Simulation summary

We ran WC on neutral V_Cl in orthorhombic lithium chloride (LiCl) (Immm) (in-plane strain: +1.5% biaxial, plane: (110), cell size: 54 atoms, μ_Cl at the Cl-rich limit) and found that its defect formation energy is 4.93 eV.
We ran vdW-DF-cx on neutral P_i in zinc-blende gallium phosphide (F-43m) (Ga-rich limit, 32-atom supercell) (remark: doubtful: it includes the strain energy of another functional's geometry) and found that its defect formation energy is 5.05 eV.
When neutral Mn_Mg in tetragonal MgMn3Te4 (P-4m2) (vs. pure elements, 32 atoms/cell) is calculated with PET-OMat-S (machine-learned potential), the defect formation energy is 1.68 eV.
When neutral V_S (next to 2 Ta and 1 W) in a sheet of NbS2Se4TaW (vs. pure elements, 27 atoms/cell) is calculated with PET-OMat-S (machine-learned potential), the defect formation energy is 3.10 eV.
We ran PW91 on neutral V_S in rhombohedral ordered PbS0.5Se0.5 (R-3m) (+1.5% biaxial strain in the (0001) plane (cubic {111}), 28-atom supercell, referenced to the pure elements) (remark: doubtful: it includes the strain energy of another functional's geometry) and found that its defect formation energy is 1.89 eV.
When neutral V_Na (site 2 of 2) in hexagonal sodium peroxide (NaO) (P-62m) (Na-rich limit, 36-atom supercell) is calculated with LDA (remark: doubtful: it includes the strain energy of another functional's geometry), the defect formation energy is 2.57 eV.
We ran PBE on neutral V_Al (site 2 of 2) in trigonal Al2InSb3 (P3m1) (vs. pure elements, 24 atoms/cell) (remark: doubtful) and found that its defect formation energy is 2.26 eV.
We ran revPBE+D3(BJ) on neutral H_i in epsilon-indium monoselenide (in-plane strain: -2% biaxial, plane: (0001), cell size: 32 atoms, μ_In at the In-rich limit) (remark: doubtful: it includes the strain energy of another functional's geometry) and found that its defect formation energy is 1.50 eV.
When neutral H_i in rhombohedral Hf3N8Si3 (R3) (vs. pure elements, 28 atoms/cell) is calculated with PBE (remark: doubtful: it includes the strain energy of another functional's geometry), the defect formation energy is 1.49 eV.
We ran PBEsol on neutral V_Bi in trigonal bismuth oxysulfide (Bi2O2S) (P-3m1) (vs. pure elements, 30 atoms/cell) and found that its defect formation energy is 4.79 eV.
When neutral S_Se in trigonal ordered TiS1.5Se0.5 (P3m1) (vs. pure elements, 24 atoms/cell) is calculated with optB86b-vdW (remark: doubtful: it includes the strain energy of another functional's geometry), the defect formation energy is -0.51 eV.
We ran PBEsol on neutral V_Ge (next to 2 Ge and 2 Si) in triclinic Ge7Si5 (P1) (Ge-rich limit, 36-atom supercell) and found that its defect formation energy is 3.01 eV.
When neutral Sc_Al in tetragonal ordered Sc0.25Ga0.5Al0.25N (P-42m) (vs. pure elements, 32 atoms/cell) is calculated with PBE, the defect formation energy is -0.39 eV.
We ran PBEsol on neutral V_Si in monoclinic B2MgSi2 (P21/c) (vs. pure elements, 30 atoms/cell) and found that its defect formation energy is 3.93 eV.
When neutral N_i in C15 Al2Ca (Ca-rich limit, 24-atom supercell) is calculated with LAK (remark: doubtful: it includes the strain energy of another functional's geometry), the defect formation energy is -0.68 eV.
We ran LDA on neutral Li_i in monoclinic PtSe8Sn3 (P2/m) (vs. pure elements, 24 atoms/cell) (remark: doubtful: it includes the strain energy of another functional's geometry) and found that its defect formation energy is -1.66 eV.